Calculated properties

MgZn2Te3 [No. 9]
functional: G₀W₀@r2SCAN (with r2SCAN's spin-orbit coupling added)
smallest direct bandgap in single-shot GW (G₀W₀) with spin–orbit effects: 2.75 eV
calculated direct QP gap minus fundamental QP gap (G_0W_0, SOC included): 0.00 eV

Y2Ir2Si [No. 71]
functional: DFT-r2SCAN
volumetric mass density: 9.95 g/cm³
energy relative to competing phases: 50 meV/atom
cohesive energy per atom: 6.44 eV per atom
Fermi-level density of states: 0.70 per eV per atom

Ca2TaMoO6 [No. 11]
functional: r2SCAN+U
volume: 12.3 Å³ per atom

ZrWO4(1 -1 1) slab [No. 2]
functional: DFT-r2SCAN
E_vac − E_VBM: 4.59 eV